zinc-blende GeSi (under 2 GPa pressure) was studied in GGA-PBE, where its volume per atom equals 21.5 Å3/atom. Within GGA-PBE, Ga8P5As3 (Pm) (+1.5% biaxial strain in the (100) plane, other dimensions held) is found to have an average nearest-neighbor distance of 2.420 angstrom, a smallest first-neighbour distance of arsenic of 2.472 angstrom and a maximum distance from As to its first-shell neighbors of 2.509 angstrom. As4Cd2GeSn (I-4) was studied in r²SCAN, where its volume per atom equals 26.8 Å3/atom. Within GGA-PBEsol, face-centered cubic Mg is found to have an elastic stiffness c44 of 25.57 GPa, a Poisson's ratio (Voigt–Reuss–Hill average) of 0.313, a longitudinal sound velocity vl (polycrystalline) of 5.718 km/s, a speed of sound (shear waves, polycrystal) of 2.983 km/s and a Debye temperature from elastic wave velocities of 351.2 K. Experimentally, Mg (A3, P63/mmc) has a Poisson's ratio of 0.291 (298 K). Experimentally, Mg (P63/mmc) has a transverse speed of sound of 3.05 km/s (drawn, annealed) and a Debye temperature of 396 K (calorimetric, low-temperature specific heat). Experimentally, Mg (phase not stated) has a longitudinal speed of sound of 5.77 km/s (bulk (plate) velocity).